First-principles data

compound & symmetry & case & method & remark & result \\
\hline
Ti & P6$_{3}$/mmc & Sb on Ti's site at the top of the slip by 1/3[-12-10] on (10-10) & r2SCAN & this method probably overstates the magnetism & nearest-neighbour distance of Sb at the site closest to the fault plane 2.82 Å; distance between Sb and its closest neighboring atom, far from the fault 2.89 Å \\
amorphous multicomponent oxide with In, Ga and Zn cations in a mole ratio of 3:2:1 & - & O atom (bonded to 2 In and 2 Ga at 1.84 to 2.26 Å), quenched, defect-free, sample ID 3 & LAK on r²SCAN geometries & such values missed their lab check; a learned potential made the glass & ¹⁷O quadrupolar coupling constant C_Q -2.00 MHz \\
AlN & F-43m & cleavage on the (100) plane, cut between atomic planes 1.09 Å apart, with N outermost on one side and Al on the other & PBEsol on rescaled r²SCAN geometries & not checked against measurements & ideal cleavage strength (rigid separation, estimated at the opening where the r2SCAN stress peaks) 82.8 GPa \\
α-cristobalite SiO2(101) with 4.9 single silanols per nm² & - & band of the umbrella of CH3 bonded to Si (2 modes per cell) at the reacting site after the step O-H* + SiMe3(NEt2) → O-SiMe2(NEt2)* + CH4, 1.6 nm² cell & rev-vdW-DF2 & not checked against measurements; the product may have lower forms & infrared band strength per cell for out-of-plane polarisation 30 km/mol \\
HfO2 & Pca21 & Sc on Hf's site, net spin 1 μB at charge 0 and 0 μB at charge -1 & HSE06 & the same atoms are lower as another defect & ΔQ in the one-dimensional configuration coordinate diagram (0/-1) 2.98 amu^½ Å; largest atomic displacement between the 0 and -1 charge states 0.16 Å \\
monoclinic ZrO2 & P21/c & Al on Zr's site next to Al on Zr's site, in its lowest form at each charge & r2SCAN & not checked against measurements & V$_{rel}$ (q = 0) -9.0 Å^3; rate of change of formation energy with (001) in-plane biaxial tensile strain at charge 0 381 meV/%; ∂E$_{form}$/∂ε for [100] uniaxial loading with free lateral relaxation, tensile strain positive, charge 0 72 meV/% \\
SnSSe(S-Sn-Se)/SnS$_{2}$ on sliding AbC AbC → AbC BcA, SnSSe on top and its atoms listed from the bottom & - & sites labeled bottom to top, uppercase for anions and lowercase for cations, strained to the same lattice parameter & HSE06-D3(BJ) on r²SCAN+rVV10 geometries & not checked against measurements & change in the electrostatic potential offset (upper vacuum plateau minus lower) -0.4 mV; switchable vertical polarization in 2D (half the absolute difference in areal dipole density between the two states) 0.002 pC/m \\
gaseous SeMe(NiPr2) & - & name: (diisopropylamido)(methyl)selenium & G0W0@ωB97X-D3(BJ)//ωB97X-D3(BJ) & - & binding energy of the occupied level numbered 1 from the HOMO, degenerate sets counted once 8.1 eV; binding energy of the occupied level numbered 2 from the HOMO, degenerate sets counted once 8.2 eV; binding energy of the occupied level numbered 3 from the HOMO, degenerate sets counted once 11.2 eV; binding energy of the occupied level numbered 4 from the HOMO, degenerate sets counted once 11.6 eV; binding energy of the occupied level numbered 5 from the HOMO, degenerate sets counted once 11.9 eV; binding energy of the occupied level numbered 6 from the HOMO, degenerate sets counted once 12.0 eV \\
AlP & F-43m & cleavage on the (100) plane & r2SCAN & this method missed its lab check; may depend on the slab's thickness; leaves out plastic flow and lattice trapping & Griffith K_Ic for the least tough crack-front direction 0.63 MPa m^0.5; mode I critical stress intensity factor from the Griffith criterion, maximized over crack-front directions 0.64 MPa m^0.5 \\
gaseous TaCl3(OiPr)2 & - & name: trichlorodiisopropoxotantalum & ωB97M-V//ωB97X-D3(BJ) & - & weight of Cl-centered 3p orbitals in the vertical-ionization hole orbital 98 %; r$_{rms}$ of the orbital vacated on vertical ionisation 2.2 Å \\
hexagonal La$_{2}$O$_{3}$ & - & Sr–H defect pair (Sr$_{La}$–H$_{i}$), charge -1, spin 1/2, about Cs symmetry, nucleus: O with 3 La at 2.32 to 2.34 Å, 1 H at 2.47 Å and 1 Sr at 2.58 Å, 2.47 Å from the atom with the most spin & DD-PBE0 on HSE06 geometries & this charge is never the stable one & isotropic ¹⁷O hyperfine constant A$_{iso}$ -11.7 MHz; ¹⁷O anisotropic HFCC A$_{aniso}$ (A∥ = A$_{iso}$ + 2A_aniso) -10.2 MHz; ¹⁷O quadrupolar coupling constant C$_{Q}$ -0.75 MHz; site spin magnetisation (Voronoi-cell integration) 0.057 electrons \\
reaction Ta((CH3)3CN)(HN(CH3)2)(NH2)* → Ta((CH3)3CN)(NH2)* + HN(CH3)2* on N-terminated ε-TaN(10-11) & - & - & rev-vdW-DF2 & this method puts whole depositions too far uphill & reaction energy E$_{rxn}$, non-interacting separate adsorbates -0.43 eV \\
amorphous In-Ga-Zn oxide (In:Ga:Zn = 1:3:2) & - & Ga atom (bonded to 4 O; 3.44 Å from the defect) at interstitial H (charge +1; as a hydroxyl; nearest metals Ga at 2.4 Å, In at 2.5 Å, In at 2.5 Å, Zn at 2.7 Å and Ga at 2.9 Å) & r2SCAN & such values missed their lab check; a learned potential made the glass & ⁷¹Ga quadrupolar coupling constant C_Q -11.9 MHz; electric field gradient asymmetry parameter 0.20 \\
amorphous In-Zn oxide (In:Zn = 2:1) & - & O atom (bonded to 1 In and 3 Zn; 2.98 Å from the defect) at interstitial H (charge -1; as H on metal; nearest metals Zn at 1.7 Å, In at 2.1 Å, In at 2.2 Å, In at 3.0 Å and In at 3.0 Å) & HSE06 on r²SCAN geometries & such values missed their lab check; a learned potential made the glass; usually not the lowest form at this charge & ¹⁷O quadrupolar coupling constant C_Q 2.79 MHz \\
H-passivated Si(001)-2×1 & - & neutral In atom on Si's site, simulation box cross-sectional area: 2.36 nm2 & r²SCAN+rVV10 & its k-points omit Γ, so the gap may be too wide & highest occupied level of the slab (with In in the fourth atomic layer (under a dimer row), relative to vacuum) -4.97 eV; lowest unoccupied level of the slab (with In in the fourth atomic layer (under a dimer row), relative to vacuum) -4.84 eV; highest occupied level of the slab (with In in the sixth atomic layer, relative to vacuum) -4.95 eV \\
YAG (Y$_{3}$Al$_{5}$O$_{12}$) & - & C-on-O substitution (CO) & DD-RSH-CAM & an unsure finite-size correction; the host's gap may be too wide & (4+/6+) charge transition level above the VBM 2.97 eV; (4+/6+) charge transition level below the CBM 5.11 eV \\